Simulation summary

r2SCAN run on orthorhombic CrCoB [Pnma] finished: electric field gradient V_zz at Cr = -1.54 ×10²¹ V/m², η of the EFG at Cr = 0.93, Cr quadrupolar coupling constant C_Q (absolute value) = 5.60 MHz, highest-frequency Cr NQR line = 3.18 MHz, electric field gradient V_zz at Co = -2.43 ×10²¹ V/m², η of the EFG at Co = 0.82
r2SCAN+U run on rhombohedral TlPuCl6 [R-3] finished: electric field gradient V_zz at Tl = 0.98 ×10²¹ V/m², η of the EFG at Tl = 0.00, electric field gradient V_zz at Cl = 9.54 ×10²¹ V/m², η of the EFG at Cl = 0.23, Cl quadrupolar coupling constant C_Q (absolute value) = 18.8 MHz, highest-frequency Cl NQR line = 9.51 MHz
r2SCAN run on orthorhombic Sr4SnSi3 [Pmm2] finished: electric field gradient V_zz at Sn = -18.1 ×10²¹ V/m², η of the EFG at Sn = 0.57
r2SCAN run on tetragonal SrMnFeC2 [I-4m2] finished: electric field gradient V_zz at Sr = -7.43 ×10²¹ V/m², η of the EFG at Sr = 0.00, Sr quadrupolar coupling constant C_Q (absolute value) = 54.8 MHz, highest-frequency Sr NQR line = 9.13 MHz, electric field gradient V_zz at Mn = 8.64 ×10²¹ V/m², η of the EFG at Mn = 0.00
r2SCAN+U run on trigonal La3Ga2CrO9 [P-3m1] finished: electric field gradient V_zz at Ga = 0.015 ×10²¹ V/m², η of the EFG at Ga = 0.27, Ga quadrupolar coupling constant C_Q (absolute value) = 0.061 MHz, highest-frequency Ga NQR line = 0.031 MHz, electric field gradient V_zz at Cr = 0.098 ×10²¹ V/m², η of the EFG at Cr = 0.20
r2SCAN run on tetragonal LaPtSi3 [I4mm] finished: electric field gradient V_zz at La = 2.86 ×10²¹ V/m², η of the EFG at La = 0.00, La quadrupolar coupling constant C_Q (absolute value) = 14.2 MHz, highest-frequency La NQR line = 3.05 MHz
r2SCAN run on monoclinic Ta12O29(PO4) [C2] finished: electric field gradient V_zz at P = 2.00 ×10²¹ V/m², η of the EFG at P = 0.28
r2SCAN run on hexagonal Sc3PdAuIn3 [P-6] finished: electric field gradient V_zz at Sc = 2.62 ×10²¹ V/m², η of the EFG at Sc = 0.51, Sc quadrupolar coupling constant C_Q (absolute value) = 13.9 MHz, highest-frequency Sc NQR line = 2.91 MHz, electric field gradient V_zz at Pd = 8.05 ×10²¹ V/m², η of the EFG at Pd = 0.00
r2SCAN+rVV10 run on InIrCl6 [C2] finished: electric field gradient V_zz at In = 4.05 ×10²¹ V/m², η of the EFG at In = 0.20, In quadrupolar coupling constant C_Q (absolute value) = 75.5 MHz, highest-frequency In NQR line = 12.5 MHz
r2SCAN+U run on FePO4·H2O [C2/c] finished: electric field gradient V_zz at Fe = 10.8 ×10²¹ V/m², η of the EFG at Fe = 0.41, electric field gradient V_zz at H = 2.42 ×10²¹ V/m², η of the EFG at H = 0.07, H quadrupolar coupling constant C_Q (absolute value) = 0.167 MHz, highest-frequency H NQR line = 0.128 MHz
r2SCAN run on orthorhombic TiFeNiIr [Pmmm] finished: electric field gradient V_zz at Ni = 1.96 ×10²¹ V/m², η of the EFG at Ni = 0.04, Ni quadrupolar coupling constant C_Q (absolute value) = 7.69 MHz, highest-frequency Ni NQR line = 3.85 MHz
r2SCAN run on tetragonal TiRh2Ir [P4/mmm] finished: electric field gradient V_zz at Ti = 0.74 ×10²¹ V/m², η of the EFG at Ti = 0.00, Ti quadrupolar coupling constant C_Q (absolute value) = 4.39 MHz, highest-frequency Ti NQR line = 0.941 MHz, electric field gradient V_zz at Rh = -2.89 ×10²¹ V/m², η of the EFG at Rh = 0.25
r2SCAN run on rhombohedral MgNbNi2Sn2 [R3m] finished: electric field gradient V_zz at Mg = 0.17 ×10²¹ V/m², η of the EFG at Mg = 0.00, Mg quadrupolar coupling constant C_Q (absolute value) = 0.832 MHz, highest-frequency Mg NQR line = 0.250 MHz, electric field gradient V_zz at Nb = -2.47 ×10²¹ V/m², η of the EFG at Nb = 0.00
r2SCAN+rVV10 run on hexagonal WMoTe2S2 [P-6m2] finished: electric field gradient V_zz at W = -20.3 ×10²¹ V/m², η of the EFG at W = 0.00, electric field gradient V_zz at Mo = -2.44 ×10²¹ V/m², η of the EFG at Mo = 0.00, Mo quadrupolar coupling constant C_Q (absolute value) = 1.30 MHz, highest-frequency Mo NQR line = 0.390 MHz
r2SCAN run on CaLaPd [P21/c] finished: electric field gradient V_zz at Ca = 1.91 ×10²¹ V/m², η of the EFG at Ca = 0.17, Ca quadrupolar coupling constant C_Q (absolute value) = 1.88 MHz, highest-frequency Ca NQR line = 0.403 MHz, electric field gradient V_zz at La = -6.93 ×10²¹ V/m², η of the EFG at La = 0.57
r2SCAN run on Cr3RhIr2 [Imma] finished: electric field gradient V_zz at Rh = 3.51 ×10²¹ V/m², η of the EFG at Rh = 0.00
r2SCAN run on monoclinic Y2CrTcSi2C [Cm] finished: electric field gradient V_zz at Cr = -2.37 ×10²¹ V/m², η of the EFG at Cr = 0.24, Cr quadrupolar coupling constant C_Q (absolute value) = 8.59 MHz, highest-frequency Cr NQR line = 4.34 MHz, electric field gradient V_zz at Tc = 5.32 ×10²¹ V/m², η of the EFG at Tc = 0.39
r2SCAN run on TiMn2 [P63/mmc] finished: electric field gradient V_zz at Ti = -1.01 ×10²¹ V/m², η of the EFG at Ti = 0.72, Ti quadrupolar coupling constant C_Q (absolute value) = 6.03 MHz, highest-frequency Ti NQR line = 1.22 MHz
r2SCAN+rVV10 run on YBiTe [P4/nmm] finished: electric field gradient V_zz at Te = -6.32 ×10²¹ V/m², η of the EFG at Te = 0.00
r2SCAN run on tetragonal Ca2Ir4Ge3As [P-4m2] finished: electric field gradient V_zz at Ca = 0.71 ×10²¹ V/m², η of the EFG at Ca = 0.68, Ca quadrupolar coupling constant C_Q (absolute value) = 0.702 MHz, highest-frequency Ca NQR line = 0.143 MHz, electric field gradient V_zz at As = -6.35 ×10²¹ V/m², η of the EFG at As = 0.00
r2SCAN run on Sr2ZnRhO6 [P21/c] finished: electric field gradient V_zz at Sr = -3.43 ×10²¹ V/m², η of the EFG at Sr = 0.80, Sr quadrupolar coupling constant C_Q (absolute value) = 25.3 MHz, highest-frequency Sr NQR line = 3.99 MHz, electric field gradient V_zz at Zn = 0.30 ×10²¹ V/m², η of the EFG at Zn = 0.06
r2SCAN run on orthorhombic Sc6Ru5Zn [Immm] finished: electric field gradient V_zz at Zn = 1.80 ×10²¹ V/m², η of the EFG at Zn = 0.18, Zn quadrupolar coupling constant C_Q (absolute value) = 5.31 MHz, highest-frequency Zn NQR line = 1.58 MHz
r2SCAN run on MnPd2Zn [I4/mmm] finished: electric field gradient V_zz at Mn = -1.52 ×10²¹ V/m², η of the EFG at Mn = 0.00, Mn quadrupolar coupling constant C_Q (absolute value) = 12.1 MHz, highest-frequency Mn NQR line = 3.64 MHz, electric field gradient V_zz at Pd = 4.81 ×10²¹ V/m², η of the EFG at Pd = 0.00
r2SCAN run on orthorhombic Au2PdAl [Fmmm] finished: electric field gradient V_zz at Pd = 6.61 ×10²¹ V/m², η of the EFG at Pd = 0.70, Pd quadrupolar coupling constant C_Q (absolute value) = 106 MHz, highest-frequency Pd NQR line = 29.3 MHz, electric field gradient V_zz at Al = -1.75 ×10²¹ V/m², η of the EFG at Al = 0.57
r2SCAN+U+rVV10 run on rhombohedral KTl2CrBr6 [R-3] finished: electric field gradient V_zz at Cr = -0.01 ×10²¹ V/m², η of the EFG at Cr = 0.00, Cr quadrupolar coupling constant C_Q (absolute value) = 0.036 MHz, highest-frequency Cr NQR line = 0.018 MHz, electric field gradient V_zz at Br = 22.9 ×10²¹ V/m², η of the EFG at Br = 0.19
r2SCAN run on tetragonal TiNb2Ga4 [I4/mmm] finished: electric field gradient V_zz at Ti = 4.69 ×10²¹ V/m², η of the EFG at Ti = 0.00, Ti quadrupolar coupling constant C_Q (absolute value) = 28.0 MHz, highest-frequency Ti NQR line = 6.00 MHz, electric field gradient V_zz at Nb = -9.11 ×10²¹ V/m², η of the EFG at Nb = 0.00
r2SCAN run on orthorhombic Ti3MoAu [Cmcm] finished: electric field gradient V_zz at Mo = -3.17 ×10²¹ V/m², η of the EFG at Mo = 0.03, Mo quadrupolar coupling constant C_Q (absolute value) = 1.68 MHz, highest-frequency Mo NQR line = 0.505 MHz
r2SCAN run on orthorhombic TaCoNi2 [Pmmn] finished: electric field gradient V_zz at Ta = 6.67 ×10²¹ V/m², η of the EFG at Ta = 0.43, Ta quadrupolar coupling constant C_Q (absolute value) = 511 MHz, highest-frequency Ta NQR line = 107 MHz, electric field gradient V_zz at Co = 2.48 ×10²¹ V/m², η of the EFG at Co = 0.17
r2SCAN run on hexagonal Ti3Fe2Ga3 [P-62m] finished: electric field gradient V_zz at Ga = -6.54 ×10²¹ V/m², η of the EFG at Ga = 0.82, Ga quadrupolar coupling constant C_Q (absolute value) = 27.0 MHz, highest-frequency Ga NQR line = 14.9 MHz
r2SCAN+rVV10 run on orthorhombic KH2SI [Pmma] finished: electric field gradient V_zz at I = -1.82 ×10²¹ V/m², η of the EFG at I = 0.41, I quadrupolar coupling constant C_Q (absolute value) = 30.3 MHz, highest-frequency I NQR line = 8.81 MHz
r2SCAN run on hexagonal Ca3PdSn3Ge2 [P-62m] finished: electric field gradient V_zz at Ca = -0.41 ×10²¹ V/m², η of the EFG at Ca = 0.16, Ca quadrupolar coupling constant C_Q (absolute value) = 0.408 MHz, highest-frequency Ca NQR line = 0.087 MHz, electric field gradient V_zz at Sn = -13.9 ×10²¹ V/m², η of the EFG at Sn = 0.11
r2SCAN+rVV10 run on Sr2TeCl2 [P-3m1] finished: electric field gradient V_zz at Sr = 0.82 ×10²¹ V/m², η of the EFG at Sr = 0.00, Sr quadrupolar coupling constant C_Q (absolute value) = 6.03 MHz, highest-frequency Sr NQR line = 1.00 MHz, electric field gradient V_zz at Te = -0.81 ×10²¹ V/m², η of the EFG at Te = 0.00